crystal & system & theory & shortest bond from adsorbate C to surface Ir [Å] & longest C-C bond length within the adsorbate [Å] \\
\hline
ring-C5 adsorbed on Ir(211) & ring-C5: a ring of bare carbon atoms & rev-vdW-DF2 & 1.93 & 1.51 \\